crystal; space group; system; functional; remark; result
wurtzite AlN with In on 8.33% of the cation sites; -; (0001) film at -3% biaxial strain, one quasi-random Al44In4N48 cell, single domain; r2SCAN+rVV10; -; "e33 (clamped-ion) -0.62 C/m2; ionic contribution to the piezoelectric coefficient e33 1.59 C/m2; clamped-ion elastic constant C33 527 GPa"
PtAg3; Pm-3m; after r2SCAN structural relaxation; LAK + Boltzmann transport with a constant relaxation time; the same calculation in r2SCAN missed its lab check on Hall coefficients for a constant mean free path; weak-field ordinary Hall coefficient at 295 K -0.985 ×10⁻¹⁰ m³/C
SiO2 on Si(001), model 2; -; Si dangling bond (backed by three Si, a centre of the Pb family) near the interface, z = 1.3 Å into Si, with z = 0 at interface 2; HSE06; one site in one model; "net spin magnetic moment in charge state 0 1 μB; shortest interatomic distance from the Si atom to a bonded neighbor, Si, charge state 0 2.275 Å; atomic charge of Si in the intrinsic atomic orbital basis, charge state 0 -0.11 e; maximum on-site spin moment from Hirshfeld partitioning, on Si, charge state 0 0.57 μB"
SiH3SiH(ads) on IrSi(011) (b < a < c setting) with outermost Si layer; -; -; rev-vdW-DF2; "this method missed its lab check; some starts fell apart, so it may be short-lived"; reaction energy of formation from gaseous SiH4 and gaseous H2 -1.48 eV
amorphous indium gallium zinc oxide with an atomic ratio of In:Ga:Zn = 2:1:1; -; Zn atom (bonded to 4 O at 1.90 to 2.05 Å), sample 2, generated by quenching, no defect introduced; HSE06 on r2SCAN geometries; "such values missed their lab check; a learned potential made the glass; the sign means little, as η is near 1"; ⁶⁷Zn C_Q -16.4 MHz
an isolated pair of neutral Li and Ne atoms; -; lowest electronic state found; scalar-relativistic r2SCAN; -; "ε_HOMO(R = 2 Å) -2.97 eV; ε_HOMO(R = 2.2 Å) -3.02 eV; ε_HOMO(R = 2.4 Å) -3.07 eV; ε_HOMO(R = 2.6 Å) -3.11 eV; ε_HOMO(R = 2.8 Å) -3.15 eV"
gaseous SeMe; -; name: methylselenium; ωB97M-V//ωB97X-D3(BJ); -; "Se 4p character of the vertically ionized orbital 95 %; root-mean-square (RMS) radius of the orbital from which the electron is removed in vertical ionization 1.5 Å"
initially bare diamond(100), with symmetric dimers (2×1), after adsorbing 7.9 F per nm²; -; removal of one surface atom as CF4(g), 1.01 nm² cell; RPBE//r2SCAN+rVV10; "not checked against measurements; an upper bound; r2SCAN+rVV10's magnetism here may be an artefact"; minimum removal energy over the sites sampled, any ligands coming from the surface 7.60 eV
magnesia; Fm-3m; Os_Mg center, charge-state-specific ground-state geometry; r2SCAN; not checked against measurements; "(2+/+) double donor level above the valence band 1.82 eV; pressure dependence of the (+2/+1) level above EV, d(ET − EV)/dP -18 meV/GPa; pressure coefficient of the (+2/+1) transition level relative to the conduction band, as depth below the CBM 79 meV/GPa"
gaseous MgCp(OSiMe3); -; -; PBE0-D3(BJ); -; "Mg-C bond length (central atom to ligand) 2.298 Å; Mg-O bond length (central atom to ligand) 1.790 Å; partial charge on the central Mg from IAO population analysis 1.76 e; QTAIM charge on the central Mg 1.73 e"
Ru(0001) with one hcp-bound O atom per four top-layer Ru atoms (2×2 periodicity); -; I atom (bonded to Hf, and to Ru of the surface) of intact adsorbed HfI4, coverage = 0.99/nm2; PBEsol ΔSCF on r2SCAN+rVV10 geometries; "its lab check passed, but had no case like this; partly dissociated, with a bond stretched by over 18%; a bond of the surface opens"; I 3d5/2 BE (vs. EF, one-point calibration to experiment) 619.57 eV
gaseous SnO(OH)2; -; name: dihydroxooxotin; ωB97M-V//ωB97X-D3(BJ); -; "O 2p character of the vertically ionized orbital 94 %; root-mean-square (RMS) radius of the orbital from which the electron is removed in vertical ionization 1.1 Å"
an isolated pair of neutral Cl and I atoms; -; lowest electronic state found; scalar-relativistic r2SCAN; -; "ε_HOMO(R = 1.2 Å) -4.57 eV; ε_HOMO(R = 1.3 Å) -4.70 eV; ε_HOMO(R = 1.4 Å) -4.89 eV; ε_HOMO(R = 1.5 Å) -5.11 eV; ε_HOMO(R = 1.6 Å) -5.35 eV; ε_HOMO(R = 1.8 Å) -5.85 eV"
P21/c monoclinic phase of ZrO2 with Si dopants occupying 6.25% of cation sites; -; in-plane lattice fixed to the polar phase's (111) plane at +3% biaxial strain, most stable orientation of this phase, one Zr30Si2O64 special quasirandom structure; r2SCAN+rVV10; -; "⟨Z*⟩ of Si 4.25 e; ⟨Z*⟩ of Zr 5.29 e; ⟨Z*⟩ of O -2.61 e"
amorphous In-Ga-Zn oxide (In:Ga:Zn = 1:3:6); -; "O atom (bonded to 3 Zn; 3.76 Å from the defect) at interstitial H (charge -1; as H on metal; nearest metals Ga at 1.6 Å, Zn at 2.1 Å, In at 2.7 Å, Zn at 3.2 Å and Ga at 3.3 Å)"; HSE06 on r2SCAN geometries; "such values missed their lab check; a learned potential made the glass; usually not the lowest form at this charge; includes a lasting rearrangement of the glass"; C_Q(¹⁷O) 3.15 MHz
bare NiAl (110) substrate; -; "C atom (in C2H3O; bonded to 3 H and C) of reacted acetic acid (split into C2H3O (on Al and Ni) and OH (on Al and Ni)), coverage = 1.08/nm2"; r2SCAN ΔSCF on r2SCAN+rVV10 geometries; "not checked against measurements; other products may be lower"; "C 1s CLS (reference: C bonded to 3 H and C in AcOH gas, adsorbate-free surface WF added) -1.91 eV; C 1s BE shift due to initial-state effects (reference: C attached to 3 H and one other C in an isolated AcOH molecule, after addition of the work function of the surface without adsorbate) 0.61 eV; final-state contribution ΔE_final to the C 1s BE shift from C bonded to 3 H and C in gaseous AcOH (vacuum-referenced by adding the adsorbate-free surface's work function) -2.52 eV"
amorphous InGaZnO4 cooled from the melt at 270 K/ps; -; "O atom (bonded to 1 Ga and 3 Zn; 3.56 Å from the defect) at interstitial H (charge +1; as a hydroxyl; nearest metals In at 2.7 Å, Zn at 2.8 Å, In at 2.8 Å, In at 3.1 Å and In at 3.1 Å)"; r2SCAN; "such values missed their lab check; a learned potential made the glass; includes a lasting rearrangement of the glass; the sign means little, as η is near 1"; "C_Q(¹⁷O) 2.26 MHz; ηQ 0.91"
(001)-oriented monoclinic HfO2 between (001)-oriented Ti3AlC electrodes; -; mean line of the regular O atoms 3 to 5.5 Å from the metal in the monoclinic HfO2(001) in a stack; LAK ΔSCF on r2SCAN geometries; "one small model of the interface; the oxide's binding energies are probably too high"; O 1s BE (vs. EF, calibrated to one measured line) 531.73 eV
cleavage of hydrogen from surface-bound CH3CH(CH3)NCCH2, with CH3C(CH3)NCCH2 and H both staying adsorbed, on CoSi2(111) terminated by silicon; -; -; rev-vdW-DF2; this method missed its lab check; "energy barrier for the surface reaction from the adsorbed initial state 1.16 eV; transition-state energy referenced to the vapor-phase reactant -1.29 eV"
the gas-phase reaction Al(CH3CH2CH2CH2)(CH3)2 → Al(C2H4)(CH3)2 + C2H5; -; -; PBE0-D3(BJ); not checked against measurements; "heat of reaction, ΔH, at 298 K 300.1 kJ/mol; molar reaction entropy at 298 K, 1 bar 195 J/(mol K)"
amorphous HfO2 surface bearing 6.7 OH groups per nm²; -; butanethiol adsorbed, cell footprint 1.19 nm²; transition-state theory on HSE06-D3(BJ)//r2SCAN+rVV10; "not checked against measurements; one patch of a glass that a learned potential made"; "Arrhenius parameter Ea of molecular desorption at 250 °C 1.15 eV; common logarithm of k_des in s⁻¹ for the molecularly adsorbed species leaving intact at 150 °C 4.1; common logarithm of k_des in s⁻¹ for the molecularly adsorbed species leaving intact at 250 °C 6.8; common logarithm of k_des in s⁻¹ for the molecularly adsorbed species leaving intact at 350 °C 8.5; common logarithm of k_des in s⁻¹ for the molecularly adsorbed species leaving intact at 450 °C 9.8"
β-Si3N4; P63/m; interstitial Ag, charge +1, atom: Si with 4 N at 1.70 to 1.77 Å, 2.7 Å from the defect; PBEsol ΔSCF on r2SCAN geometries; "such values missed their lab check; the frozen core may make Si's shifts 10 to 20% too large"; ΔEB(Si 2p) relative to the perfect crystal 0.62 eV
La/Al co-doped SrTiO3 perovskite (1 La replacing Sr and 1 Al replacing Ti per 4 f.u.); -; most stable configuration found, fully relaxed, P1 symmetry, pseudocubic a ≤ b ≤ c; PBEsol; "not checked against measurements; functionals disagree on whether it's polar; omits the quantum motion that keeps real SrTiO3 non-polar; includes local shifts around the defects"; "polar displacement parallel to a averaged over titanium sites 0.002 Å; site-averaged Ti polar displacement δb 0.021 Å; polar displacement parallel to c averaged over titanium sites 0.004 Å"
cyclo[CH2CH2CH2CHCH2CH2CHCH]* → cod* + H* on Ir(211); -; cod: 1,5-cyclooctadiene; RPBE//rev-vdW-DF2; -; energy barrier for the surface reaction from the adsorbed initial state 0.24 eV
alpha-Al2O3; R-3c; interstitial C, charge +3, spin 1/2, about C1 symmetry, nucleus: O with 1 C at 1.36 Å and 3 Al at 1.91 to 2.17 Å, 1.36 Å from the atom with the most spin; r2SCAN on HSE06 geometries; "a lower, rearranged state exists; in a test radical the isotropic part was over 25% off the all-electron value"; "¹⁷O isotropic hyperfine coupling constant -41.6 MHz; uniaxial hyperfine constant b of the oxygen-17 nucleus (A∥ = a + 2b) -15.5 MHz"
CuO_ads → Cu_ads + O_ads on the (111) surface of copper; -; -; harmonic transition-state theory on rev-vdW-DF2; "this method missed its lab check on barriers; the saddle has no imaginary mode on a rigid slab"; "log10(k1/s⁻¹), forward step, T = 200 °C 11.4; log10(k1/s⁻¹), forward step, T = 300 °C 11.5; log10(k1/s⁻¹), forward step, T = 400 °C 11.7; log10 of the reverse rate coefficient in s⁻¹ per surface site at 300 °C, for unit coverages of the reacting species 10.8"
CH3CH2CH2C on the mixed aluminum/rhodium-terminated RhAl (110) surface; -; -; RPBE//rev-vdW-DF2; the same calculation in rev-vdW-DF2 missed its lab check; reaction energy of formation from gaseous CH4 and gaseous H2 4.35 eV
wurtzite AlN with Mg on 25% of the cation sites and Hf on 25% of the cation sites; -; stress-free, one quasi-random Al24Mg12Hf12N48 cell; r2SCAN; -; "ε⊥(0) relative to c at fixed strain 9.34; static relative permittivity εr along c at constant strain 14.28"
O interstitial in amorphous Ga2O3; -; charge -1, with O bonded to Ga at 2.01 Å, Ga at 2.01 Å, Ga at 2.02 Å, Ga at 2.02 Å; r2SCAN; a learned potential made the glass; AIM charge q(O) of that atom -1.33 e
amorphous In-Zn oxide (In:Zn = 2:1); -; "O atom (neighbours In at 2.19 Å (which has 6 O), Zn at 2.21 Å (4 O), In at 2.24 Å (5 O), In at 2.27 Å (6 O), In at 2.41 Å (4 O); 2.98 Å from the defect) at an O vacancy (charge +1; the missing O was bonded to 3 In and 1 Zn; nearest metals In at 1.8 Å, In at 2.2 Å, Zn at 2.2 Å, In at 2.8 Å and In at 3.6 Å)"; r2SCAN; "not checked against measurements; a learned potential made the glass; it may ionize in a larger cell; this form is never the stable one in HSE06"; "one-third of the trace of the ¹⁷O hyperfine tensor -69.0 MHz; ¹⁷O hyperfine principal value (smallest in magnitude) -58.0 MHz; principal ¹⁷O hyperfine coupling constant of intermediate magnitude -59.0 MHz; ¹⁷O hyperfine tensor eigenvalue of greatest magnitude -91.0 MHz"
clean In2O3(111) surface of the bixbyite phase; -; reaction In(CH3COO)* + CH3COOH(g) → In(CH3COO)2* + H* (on O) at a top In atom (originally bonded to 5 O), simulation cell with a 1.78 nm² cross-section parallel to the surface; r2SCAN+rVV10; "not checked against measurements; a state may be metastable"; energy of reaction for ligand uptake -1.10 eV
(30-31)[1-210] STGB in hcp Zr; -; -; RPBE; "the same calculation in r2SCAN missed its lab check; a lower structure may exist; may depend on the cell's size"; GB energy 0.504 J/m²